DFT results

PBEsol gives monoclinic Ca6SeSTe4 (C2/m) (remark: without LO-TO splitting) a highest phonon wavenumber at q = 0 (without LO–TO splitting) of 243 1/cm.
HSEsol predicts that Hf2Mn3Ir (R-3m) (-2% biaxial strain in the (11-20) plane) (remark: not the ground state) has a density of states N(E) averaged over approximately EF ± 0.2 eV of 0.337 states/eV per atom, a spin polarization ratio near the Fermi energy of 15.27 %, a maximum local spin moment of 3.614 μ_B, a strain energy of 13.53 meV atom⁻¹ and an average in-plane normal stress (+ tensile, − compressive) of -6.867 GPa.
SOGGA predicts that AlNbO4 (P2/c) (remark: doubtful) has a harmonic mean of the directional hole effective masses of 2.032 m₀.
PBEsol predicts that rhombohedral B2NP (R3m) (ε_biax = +0.75% in the (0001) plane) has a lowest optical-branch frequency at the BZ center (negative for an imaginary mode) of 190.5 1/cm.